hybrid DFT (HSE06) run on HfZrO4 (Pc), N on O's site next to Y on Hf's site, an ordered alloy, in its lowest form at each charge (remark: the supercell may bias an open shell's anisotropy; its two charges lie on unlike sites or axes; not checked against measurements) finished: Fermi level above EV at which the stable charge state changes between +3 and +2, for a hydrostatic volume change of -1.5% = 1.334 eV, Fermi level above EV at which the stable charge state changes between +3 and +2, for a hydrostatic volume change of +1.5% = 1.448 eV, (+3/+2) charge transition level above the VBM at -2% biaxial strain in the (001) plane = 1.376 eV, (+3/+2) charge transition level above the VBM at +2% biaxial strain in the (001) plane = 1.433 eV, Fermi level above EV at which the stable charge state changes between +3 and +2, at -1% strain under uniaxial stress along [100] = 1.314 eV, Fermi level above EV at which the stable charge state changes between +3 and +2, at +1% strain under uniaxial stress along [100] = 1.459 eV
rev-vdW-DF2 run on N adatom on the mixed Ni/Si-terminated NiSi(010) surface, b < a < c setting, N coverage 1.7 nm⁻², lowest-energy site (remark: this method missed its lab check on pure metals) finished: N adsorbate formation energy relative to NH3(g) less 3/2 H2(g) (negative means exothermic) = -0.22 eV